DFT results

When Rb₂Sr(SeO₄)₂ (R-3m, #166) is calculated with r2SCAN, the high-frequency dielectric constant ε∞ (r2SCAN) is 2.67.
We ran r2SCAN on Mg₂PtO₄ (Cmmm, #65) and found that its high-frequency dielectric constant ε∞ (r2SCAN) is 4.11.
We ran r2SCAN on SrSeO₃ (strontium selenite) (P2₁/m, #11) and found that its high-frequency dielectric constant ε∞ (r2SCAN) is 3.29.
When Rb₂Tl₈S₅ (I422, #97) is calculated with r2SCAN, the high-frequency dielectric constant ε∞ (r2SCAN) is 9.90.
When B2PS (P-3m1) is calculated with r2SCAN, the high-frequency dielectric constant ε∞ (r2SCAN) is 6.38.
We ran r2SCAN on Cs₂ThO₃ (cesium thorate) (C2/m, #12) and found that its high-frequency dielectric constant ε∞ (r2SCAN) is 3.55.
When NaLiO (P4/nmm, #129) is calculated with r2SCAN, the high-frequency dielectric constant ε∞ (r2SCAN) is 2.73.
We ran r2SCAN on Cs2ZnSiS4 (C2) and found that its high-frequency dielectric constant ε∞ (r2SCAN) is 3.55.